compound; system; functional; remark; BDE at 0 K [eV]
gas-phase SiF3(hmds) → SiF3 + hmds; hmds: bis(trimethylsilyl)amido; r2SCAN-D4//ωB97X-D3(BJ); not checked against measurements; 5.03
gas-phase TiCl3(hmds) → TiCl3 + hmds; hmds: bis(trimethylsilyl)amido; r2SCAN-D4//ωB97X-D3(BJ); not checked against measurements; 3.78